Relaxed structures from a DFT study of Mg on Si's site at the perfect screw dislocation in Si (Fd-3m)

They can include metastable forms and reference structures, such as a clean host or a free molecule. Learned potentials proposed many of the starting structures, and made any amorphous part.

The defect in the dipole's cell (MgSi575, charge -2, net moment 0.8 μB), relaxed in r2SCAN:
576
Lattice="20.3435 -18.8596 1.9249 19.8426 18.8596 -1.9245 0 0 15.3992" pbc="T T T"
Si 28.894 9.818 -0.953
Si 13.285 8.963 -0.688
Si 26.661 9.072 -0.722
Si 13.28 6.608 -0.621
Si 15.505 9.768 -0.55
Si 24.415 13.008 -0.573
Si 17.767 5.872 -0.456
Si 24.445 5.924 -0.515
Si 19.976 9.037 -0.489
Si 22.198 9.842 -0.528
Si 15.504 12.126 -0.524
Si 22.191 12.201 -0.484
Si 19.985 6.68 -0.441
Si 17.722 12.932 -0.448
Si 17.794 3.519 -0.313
Si 17.7 15.288 -0.325
Si 19.912 16.104 -0.299
Si 19.848 18.456 -0.059
Si 26.628 -0.425 0.042
Si 15.736 0.362 -0.023
Si 39.053 0.385 -0.004
Si 13.57 -0.453 0.052
Si 5.594 0.443 0.075
Si 28.728 0.468 0.332
Si 34.43 3.471 0.333
Si 24.627 -3.533 0.405
Si 13.505 -2.811 0.362
Si 5.485 2.786 0.354
Si 32.192 2.652 0.542
Si 11.319 -3.7 0.645
Si 26.841 -2.737 0.556
Si 7.717 3.508 0.608
Si 11.307 -6.019 0.718
Si 7.709 5.883 0.703
Si 29.142 -6.673 0.842
Si 30.007 6.715 0.863
Si 30.007 9.058 0.948
Si 9.054 -6.684 1.045
Si 9.925 9.014 0.972
Si 9.925 6.65 1.052
Si 31.356 -5.9 1.182
Si 27.764 6.007 1.2
Si 12.161 9.76 1.191
Si 25.548 9.848 1.249
Si 31.346 -3.523 1.27
Si 27.662 3.687 1.337
Si 14.411 5.843 1.349
Si 25.546 12.213 1.305
Si 6.765 -2.662 1.374
Si 12.206 2.679 1.35
Si 16.636 6.64 1.444
Si 23.327 6.704 1.419
Si 16.63 8.995 1.389
Si 23.321 9.062 1.381
Si 18.85 9.803 1.435
Si 14.379 12.914 1.384
Si 4.547 -3.488 1.496
Si 33.577 -2.793 1.507
Si 14.427 3.486 1.497
Si 21.107 5.901 1.492
Si 18.841 12.159 1.471
Si 21.059 12.966 1.463
Si 10.285 -0.55 1.603
Si 18.919 2.734 1.646
Si 25.509 2.788 1.594
Si 21.131 3.544 1.628
Si 21.032 15.32 1.596
Si 33.447 -0.437 1.762
Si 23.325 -0.392 1.937
Si 2.196 0.416 1.898
Si 12.404 0.355 1.885
Si 18.99 0.384 1.913
Si 25.486 0.423 1.871
Si 35.677 0.37 1.879
Si 16.783 -0.432 1.96
Si 6.676 -0.337 2.022
Si 19.149 -16.122 2.165
Si 21.361 -15.309 2.193
Si 21.274 -3.547 2.217
Si 16.833 -2.785 2.19
Si 35.612 2.718 2.206
Si 21.341 -12.954 2.327
Si 19.084 -6.705 2.34
Si 14.62 -3.588 2.293
Si 23.483 -2.735 2.266
Si 4.358 3.574 2.28
Si 14.638 -13.023 2.442
Si 16.866 -12.226 2.364
Si 23.56 -12.152 2.406
Si 16.868 -9.865 2.417
Si 23.561 -9.795 2.44
Si 19.09 -9.062 2.38
Si 14.632 -5.941 2.42
Si 21.302 -5.901 2.353
Si 25.785 -6.637 2.518
Si 10.155 -2.771 2.514
Si 12.41 -9.087 2.618
Si 25.782 -8.991 2.58
Si 12.416 -6.739 2.631
Si 28.032 -3.507 2.594
Si 31.106 3.49 2.558
Si 28.023 -5.873 2.709
Si 8.818 2.866 2.654
Si 31.132 5.857 2.701
Si 28.779 0.545 2.839
Si 8.71 0.56 2.929
Si 28.883 9.854 2.918
Si 7.934 -5.863 3.037
Si 11.061 5.847 3.045
Si 32.507 -6.748 3.104
Si 28.874 2.856 3.13
Si 7.945 -3.495 3.153
Si 30.244 -2.775 3.222
Si 11.066 3.482 3.186
Si 13.286 6.633 3.233
Si 26.658 6.721 3.178
Si 13.279 8.995 3.166
Si 26.658 9.079 3.161
Si 24.435 5.931 3.349
Si 15.507 9.773 3.295
Si 22.194 9.836 3.32
Si 15.502 12.128 3.316
Si 24.41 12.998 3.268
Si 34.708 -3.587 3.425
Si 17.76 5.866 3.394
Si 19.98 6.674 3.407
Si 19.973 9.031 3.36
Si 22.188 12.194 3.364
Si 17.718 12.939 3.4
Si 36.921 -2.781 3.534
Si 3.398 -2.719 3.477
Si 15.567 2.697 3.48
Si 17.784 3.51 3.535
Si 24.417 3.576 3.504
Si 17.696 15.297 3.522
Si 22.22 2.763 3.593
Si 19.908 16.106 3.551
Si 26.754 -0.354 3.743
Si 3.244 -0.378 3.812
Si 36.864 -0.424 3.753
Si 15.609 0.355 3.835
Si 22.283 0.41 3.85
Si 32.485 0.362 3.825
Si 39.075 0.385 3.816
Si 19.834 18.457 3.808
Si 13.383 -0.459 3.933
Si 20.095 -0.408 3.87
Si 5.409 0.437 3.893
Si 22.491 -16.094 4.091
Si 18.004 -15.346 4.113
Si 17.949 -3.574 4.131
Si 20.159 -2.76 4.112
Si 30.374 -0.555 4.143
Si 13.491 -2.802 4.211
Si 5.476 2.796 4.202
Si 34.504 3.487 4.215
Si 17.998 -12.99 4.265
Si 24.684 -12.933 4.332
Si 20.22 -12.184 4.261
Si 20.216 -9.827 4.306
Si 15.751 -6.731 4.332
Si 22.434 -6.665 4.302
Si 17.969 -5.929 4.259
Si 24.632 -3.497 4.251
Si 13.526 -12.247 4.423
Si 15.75 -9.088 4.36
Si 22.438 -9.023 4.351
Si 24.657 -5.859 4.399
Si 26.851 -2.679 4.376
Si 32.278 2.686 4.368
Si 26.908 -12.154 4.506
Si 13.531 -9.892 4.496
Si 26.91 -9.8 4.521
Si 11.259 -3.523 4.462
Si 7.661 3.683 4.492
Si 11.265 -5.897 4.557
Si 7.67 6.001 4.568
Si 29.146 -6.692 4.696
Si 30.014 6.655 4.701
Si 29.139 -9.05 4.769
Si 9.93 9.021 4.823
Si 30.013 9.02 4.771
Si 9.044 -6.649 4.915
Si 9.922 6.663 4.897
Si 31.399 -6.025 5.016
Si 31.411 -3.705 5.085
Si 27.8 5.883 5.054
Si 12.159 9.772 5.068
Si 25.529 9.874 5.103
Si 6.774 -2.696 5.196
Si 12.216 2.649 5.23
Si 27.801 3.505 5.173
Si 14.411 5.832 5.197
Si 16.628 8.998 5.238
Si 23.312 9.066 5.236
Si 25.53 12.228 5.162
Si 14.389 12.895 5.236
Si 4.552 -3.504 5.335
Si 21.097 5.905 5.346
Si 16.634 6.639 5.295
Si 23.316 6.709 5.276
Si 18.851 9.804 5.283
Si 18.843 12.162 5.317
Si 21.064 12.971 5.311
Si 33.598 -2.814 5.358
Si 25.57 2.783 5.413
Si 14.435 3.47 5.352
Si 21.039 15.328 5.443
Si 8.692 0.533 5.451
Si 18.9 2.734 5.501
Si 21.106 3.55 5.491
Si 33.66 -0.452 5.652
Si 6.573 -0.372 5.728
Si 18.965 0.382 5.743
Si 25.681 0.437 5.685
Si 35.827 0.36 5.741
Si 16.776 -0.437 5.766
Si 23.459 -0.38 5.777
Si 2.198 0.414 5.793
Si 12.304 0.325 5.879
Si 19.152 -16.123 5.998
Si 21.369 -15.316 6.033
Si 16.823 -2.788 6.032
Si 14.613 -3.596 6.138
Si 21.287 -3.535 6.07
Si 23.503 -2.723 6.123
Si 35.67 2.702 6.068
Si 4.362 3.575 6.129
Si 21.349 -12.96 6.173
Si 16.875 -12.216 6.216
Si 19.094 -9.054 6.231
Si 19.09 -6.698 6.193
Si 21.31 -5.891 6.204
Si 14.651 -13.016 6.311
Si 23.568 -12.157 6.254
Si 16.872 -9.858 6.271
Si 23.563 -9.802 6.289
Si 14.629 -5.951 6.261
Si 12.403 -9.091 6.443
Si 25.79 -9.02 6.423
Si 12.405 -6.733 6.433
Si 25.785 -6.659 6.361
Si 28.008 -3.509 6.414
Si 8.822 2.754 6.362
Si 31.121 3.481 6.407
Si 10.162 -2.878 6.507
Si 28.01 -5.875 6.55
Si 31.132 5.85 6.565
Si 30.364 -0.583 6.66
Si 10.269 -0.572 6.782
Si 28.892 9.813 6.754
Si 7.914 -5.851 6.904
Si 30.259 -2.891 6.929
Si 11.043 5.843 6.888
Si 32.504 -6.734 7.001
Si 7.912 -3.489 7.038
Si 11.031 3.476 7.008
Si 26.659 6.722 6.983
Si 13.285 8.963 7.012
Si 26.657 9.072 6.98
Si 28.922 2.763 7.112
Si 13.28 6.608 7.078
Si 15.505 9.769 7.149
Si 24.411 13.01 7.131
Si 17.766 5.874 7.248
Si 24.443 5.924 7.189
Si 19.974 9.039 7.214
Si 22.195 9.844 7.175
Si 15.504 12.126 7.174
Si 22.188 12.203 7.218
Si 34.723 -3.618 7.268
Si 3.415 -2.72 7.32
Si 15.579 2.704 7.342
Si 24.458 3.569 7.335
Si 19.985 6.681 7.264
Si 17.722 12.931 7.252
Si 36.926 -2.789 7.394
Si 22.243 2.764 7.425
Si 17.789 3.52 7.396
Si 17.701 15.287 7.376
Si 19.912 16.103 7.4
Si 32.408 0.316 7.532
Si 19.85 18.455 7.643
Si 3.369 -0.376 7.671
Si 20.082 -0.406 7.696
Si 26.671 -0.372 7.726
Si 36.883 -0.438 7.651
Si 15.734 0.362 7.679
Si 22.289 0.41 7.652
Si 39.072 0.383 7.687
Si 13.569 -0.453 7.753
Si 5.593 0.444 7.773
Si 22.496 -16.091 7.941
Si 18.039 -15.341 7.96
Si 17.942 -3.568 7.978
Si 20.154 -2.757 7.957
Si 28.793 0.534 8
Si 18.01 -12.987 8.113
Si 20.228 -12.182 8.106
Si 17.964 -5.924 8.108
Si 24.646 -3.508 8.102
Si 13.504 -2.812 8.062
Si 5.483 2.787 8.052
Si 34.532 3.467 8.055
Si 24.688 -12.931 8.19
Si 20.221 -9.826 8.153
Si 15.748 -9.084 8.213
Si 22.442 -9.023 8.198
Si 15.744 -6.727 8.184
Si 22.437 -6.666 8.151
Si 24.66 -5.867 8.246
Si 26.868 -2.7 8.247
Si 32.308 2.647 8.165
Si 13.522 -12.233 8.281
Si 13.52 -9.868 8.347
Si 11.317 -3.7 8.346
Si 7.716 3.507 8.307
Si 26.904 -12.134 8.404
Si 26.908 -9.784 8.397
Si 11.305 -6.019 8.419
Si 7.709 5.882 8.403
Si 29.144 -6.678 8.541
Si 29.144 -9.041 8.619
Si 30.028 6.66 8.574
Si 30.023 9.025 8.63
Si 9.053 -6.685 8.749
Si 9.925 9.012 8.672
Si 9.924 6.649 8.752
Si 31.36 -5.91 8.881
Si 27.774 6.004 8.897
Si 12.16 9.757 8.892
Si 31.356 -3.538 8.971
Si 27.776 3.685 8.999
Si 25.55 9.845 8.954
Si 25.546 12.212 9.006
Si 6.76 -2.655 9.075
Si 12.202 2.679 9.052
Si 14.41 5.844 9.05
Si 16.633 6.643 9.145
Si 23.334 6.704 9.126
Si 16.627 8.999 9.092
Si 23.322 9.062 9.083
Si 18.847 9.805 9.137
Si 14.381 12.906 9.089
Si 4.544 -3.486 9.199
Si 33.603 -2.85 9.187
Si 14.422 3.487 9.199
Si 21.112 5.901 9.196
Si 18.838 12.161 9.174
Si 21.056 12.968 9.165
Si 10.283 -0.548 9.303
Si 25.585 2.795 9.265
Si 21.138 3.544 9.339
Si 21.028 15.322 9.3
Si 33.515 -0.526 9.434
Si 18.922 2.734 9.351
Si 23.344 -0.383 9.633
Si 2.197 0.416 9.598
Si 12.402 0.355 9.586
Si 18.99 0.384 9.614
Si 25.511 0.434 9.565
Si 35.719 0.351 9.575
Si 16.783 -0.433 9.66
Si 6.671 -0.333 9.723
Si 19.184 -16.123 9.842
Si 21.386 -15.305 9.879
Si 21.281 -3.542 9.915
Si 16.832 -2.785 9.89
Si 35.723 2.704 9.896
Si 21.347 -12.951 10.024
Si 19.088 -6.702 10.039
Si 14.62 -3.59 9.992
Si 23.492 -2.726 9.963
Si 4.358 3.574 9.979
Si 16.88 -12.222 10.064
Si 23.565 -12.149 10.104
Si 16.873 -9.864 10.12
Si 23.565 -9.792 10.139
Si 19.095 -9.059 10.079
Si 14.631 -5.945 10.12
Si 21.306 -5.896 10.052
Si 14.658 -13.029 10.153
Si 25.79 -6.633 10.216
Si 10.153 -2.769 10.213
Si 31.215 3.452 10.222
Si 12.413 -9.09 10.323
Si 25.785 -8.988 10.278
Si 12.416 -6.741 10.33
Si 28.044 -3.502 10.288
Si 28.027 -5.869 10.405
Si 8.813 2.867 10.355
Si 31.167 5.828 10.425
Si 28.816 0.564 10.521
Si 8.707 0.561 10.63
Si 28.891 9.851 10.597
Si 7.93 -5.855 10.733
Si 11.059 5.847 10.746
Si 32.508 -6.752 10.807
Si 28.964 2.866 10.83
Si 7.942 -3.489 10.851
Si 30.254 -2.777 10.917
Si 11.062 3.482 10.887
Si 13.284 6.633 10.935
Si 26.686 6.707 10.893
Si 13.277 8.995 10.868
Si 26.671 9.069 10.858
Si 24.457 5.929 11.05
Si 15.505 9.777 11
Si 22.195 9.836 11.02
Si 15.498 12.132 11.027
Si 24.41 12.998 10.967
Si 34.711 -3.599 11.135
Si 17.76 5.867 11.093
Si 19.98 6.674 11.107
Si 19.973 9.031 11.06
Si 22.188 12.194 11.064
Si 17.716 12.939 11.105
Si 36.923 -2.789 11.24
Si 3.394 -2.717 11.18
Si 15.565 2.697 11.179
Si 17.782 3.511 11.235
Si 24.486 3.574 11.196
Si 17.691 15.296 11.231
Si 22.266 2.766 11.286
Si 19.903 16.107 11.257
Si 26.783 -0.341 11.435
Si 32.555 0.26 11.443
Si 3.24 -0.377 11.516
Si 36.872 -0.435 11.466
Si 15.608 0.356 11.534
Si 22.298 0.414 11.546
Si 39.078 0.383 11.521
Si 19.827 18.458 11.519
Si 13.382 -0.458 11.632
Si 20.106 -0.403 11.567
Si 5.405 0.439 11.596
Si 22.491 -16.094 11.791
Si 18.076 -15.344 11.793
Si 17.953 -3.57 11.829
Si 20.165 -2.756 11.81
Si 30.405 -0.553 11.817
Si 24.642 -3.49 11.948
Si 13.491 -2.801 11.91
Si 32.48 2.529 11.904
Si 5.469 2.797 11.906
Si 34.599 3.472 11.851
Si 18.009 -12.989 11.967
Si 24.684 -12.933 12.032
Si 20.227 -12.18 11.96
Si 20.222 -9.823 12.005
Si 22.444 -9.019 12.049
Si 15.756 -6.728 12.032
Si 22.439 -6.66 12
Si 17.973 -5.925 11.958
Si 13.543 -12.244 12.129
Si 15.757 -9.085 12.061
Si 24.662 -5.853 12.097
Si 26.862 -2.671 12.068
Si 26.907 -12.154 12.206
Si 13.539 -9.889 12.2
Si 26.909 -9.8 12.22
Si 11.259 -3.522 12.159
Si 7.656 3.683 12.194
Si 11.266 -5.896 12.254
Si 7.668 6.002 12.268
Si 29.145 -6.691 12.395
Si 30.052 6.683 12.428
Si 29.139 -9.049 12.467
Si 9.928 9.023 12.524
Si 30.015 9.036 12.45
Si 9.046 -6.652 12.597
Si 9.921 6.665 12.598
Si 31.397 -6.025 12.718
Si 31.409 -3.706 12.79
Si 27.845 5.881 12.773
Si 12.157 9.775 12.77
Si 25.536 9.87 12.798
Si 6.772 -2.695 12.894
Si 12.214 2.649 12.929
Si 27.901 3.498 12.933
Si 14.41 5.831 12.896
Si 16.628 8.997 12.939
Si 23.317 9.064 12.931
Si 25.533 12.224 12.857
Si 14.382 12.907 12.948
Si 4.552 -3.504 13.035
Si 21.103 5.904 13.041
Si 16.633 6.638 12.994
Si 23.322 6.706 12.971
Si 18.851 9.803 12.983
Si 18.844 12.161 13.019
Si 21.064 12.97 13.012
Si 33.596 -2.82 13.069
Si 25.64 2.782 13.121
Si 14.433 3.469 13.05
Si 21.04 15.328 13.143
Si 8.692 0.533 13.151
Si 18.911 2.735 13.191
Si 21.124 3.549 13.176
Si 33.648 -0.46 13.359
Si 6.572 -0.371 13.428
Si 18.971 0.384 13.438
Si 25.704 0.432 13.388
Si 35.814 0.359 13.445
Si 16.78 -0.434 13.462
Si 23.472 -0.374 13.472
Si 2.192 0.414 13.499
Si 12.303 0.324 13.579
Si 19.159 -16.126 13.71
Si 21.372 -15.318 13.74
Si 16.827 -2.784 13.73
Si 14.617 -3.591 13.835
Si 21.292 -3.532 13.768
Si 23.509 -2.72 13.821
Si 35.651 2.702 13.773
Mg 31.001 3.456 13.774
Si 4.354 3.574 13.837
Si 21.348 -12.961 13.875
Si 16.874 -12.218 13.917
Si 19.098 -9.053 13.93
Si 19.093 -6.696 13.892
Si 21.312 -5.89 13.903
Si 14.655 -13.027 14.016
Si 23.567 -12.158 13.954
Si 16.878 -9.857 13.971
Si 23.562 -9.803 13.989
Si 14.633 -5.944 13.96
Si 12.408 -9.081 14.142
Si 25.789 -9.021 14.122
Si 12.41 -6.726 14.129
Si 25.783 -6.66 14.061
Si 28.004 -3.507 14.115
Si 8.822 2.754 14.062
Si 28.008 -5.873 14.248
Si 10.163 -2.879 14.206
Si 30.332 -0.569 14.346
Si 31.152 5.944 14.317
Si 10.268 -0.573 14.482
Si 7.917 -5.858 14.595
Si 30.252 -2.879 14.625
Si 11.043 5.843 14.588
Si 32.501 -6.73 14.704
Si 7.914 -3.494 14.732
Si 11.031 3.476 14.708
Si 26.661 6.721 14.68
Si 34.707 -3.6 14.992
Si 3.415 -2.72 15.02
Si 15.583 2.704 15.037
Si 28.85 2.7 15.015
Si 24.466 3.567 15.022
Si 36.915 -2.784 15.101
Si 22.249 2.765 15.113
Si 32.357 0.357 15.211
Si 22.293 0.411 15.347
Si 3.37 -0.376 15.372
Si 20.086 -0.402 15.392
Si 36.86 -0.432 15.36
Si 22.485 -16.092 15.654
Si 18.024 -15.347 15.672
Si 17.949 -3.559 15.676
Si 20.159 -2.751 15.655
Si 18.002 -12.992 15.816
Si 20.221 -12.187 15.807
Si 17.973 -5.912 15.807
Si 24.686 -12.931 15.892
Si 20.215 -9.833 15.854
Si 15.765 -9.058 15.909
Si 22.435 -9.032 15.898
Si 15.757 -6.708 15.882
Si 22.427 -6.678 15.851
Si 24.647 -5.885 15.946
Si 13.52 -12.185 15.977
Si 13.547 -9.837 16.041
Si 26.902 -12.133 16.104
Si 26.907 -9.783 16.097
Si 29.143 -9.038 16.32
